Simulation summary

Zr6AlAs2 [P-62m], (10-10) surface, 12.7 Å film by DFT-PBEsol -> work function 3.56 eV
barium iridium silicide BaIr$_{4}$Si$_{4}$ [I4/m, no. 87], (001) surface plane, 8.2-Å-thick slab by DFT (LDA) -> work function 4.37 eV
Sc$_{2}$ZnAl$_{3}$ intermetallic [P6$_{3}$/mmc, no. 194], (10$\bar{1}$0) surface plane, 4.6-Å-thick slab by DFT-r2SCAN -> work function 3.68 eV
hafnium ruthenium silicide Hf$_{2}$RuSi$_{2}$ [P4/mbm, no. 127], (100) surface plane, 18.8-Å-thick slab by DFT-HSE06 -> work function 4.16 eV
CoPt$_{2}$Cu intermetallic [R3m, no. 160], (11$\bar{2}$0) surface plane, 4.0-Å-thick slab by DFT-r2SCAN -> work function 4.66 eV
Ta$_{5}$Pt intermetallic [Cmmm, no. 65], (100) surface plane, 10.0-Å-thick slab by DFT-HSE06 -> work function 3.92 eV
Nb$_{5}$Mo$_{3}$ intermetallic [P4/mmm, no. 123], (110) surface plane, 11.3-Å-thick slab by optPBE-vdW -> work function 4.62 eV
SrGa$_{2}$Al intermetallic [Pnma, no. 62], (010) surface plane, 10.4-Å-thick slab by HISS -> work function 3.78 eV
Ca3La4, (101) film, about 11 Å thick ({771} on the underlying cubic axes), with Sr for the outermost Ca by BLYP -> work function 1.31 eV
Sr$_{3}$Ir$_{2}$Ga$_{4}$ intermetallic [C2/m, no. 12], (010) surface plane, 4.5-Å-thick slab by HSE12s -> work function 2.81 eV
titanium bismuth nitride Ti$_{6}$Bi$_{2}$N, (0001) slab, slab thickness of about 14 Å, indexed in the ordered cell, Bi atoms nearest the surface replaced with Sc by DFT-r2SCAN (remark: doubtful: the cell isn't fully relaxed) -> work function 4.15 eV
NiAu intermetallic [P4/nmm, no. 129], (001) surface plane, 13.9-Å-thick slab by optPBE-vdW -> work function 5.17 eV
Nb$_{6}$Cr$_{7}$ intermetallic [R$\bar{3}$m, no. 166], (10$\bar{1}$1) surface plane, 12.5-Å-thick slab by HISS -> work function 3.84 eV
(010) Ni$_{2}$GeSi surface [Pmc2$_{1}$, no. 26], 11.3-Å-thick slab by DFT-r2SCAN -> work function 4.37 eV
SrAg3Ga2 [C2/m], (110) surface, 8.2 Å film by HSEsol -> work function 3.30 eV
Hf$_{5}$PtZn$_{4}$ intermetallic [P4/mmm, no. 123], (101) surface plane, 9.7-Å-thick slab by DFT-r2SCAN -> work function 4.18 eV
CaAu$_{2}$Al intermetallic [R$\bar{3}$m, no. 166], (11$\bar{2}$0) surface plane, 4.5-Å-thick slab by r2SCAN+D3(BJ)-ATM -> work function 3.03 eV
Sr$_{2}$IrZn intermetallic [R3m, no. 160], (11$\bar{2}$0) surface plane, 10.8-Å-thick slab by DFT-HSE06 -> work function 2.84 eV
(11$\bar{2}$0) Sc$_{2}$SbSe surface [P$\bar{6}$m2, no. 187], 3.9-Å-thick slab by mBEEF -> work function 4.34 eV
TaNbMoMn intermetallic [F$\bar{4}$3m, no. 216], (110) surface plane, 6.6-Å-thick slab by DFT-r2SCAN -> work function 4.68 eV
RbPdF6, (11-20) film, about 8 Å thick (on the ordered crystal's own axes), with Br for the outermost F by DFT-r2SCAN -> work function 6.38 eV
DyVO4 [I41/amd], (110) surface, 7.6 Å film by DFT-PBEsol -> work function 5.86 eV
hafnium cobalt boride Hf$_{2}$Co$_{6}$B [Fm$\bar{3}$m, no. 225], (111) surface plane, 8.6-Å-thick slab by DFT-r2SCAN -> work function 4.70 eV
CoPtNi2 [P4mm], (110) surface, 3.7 Å film by DFT-r2SCAN -> work function 5.10 eV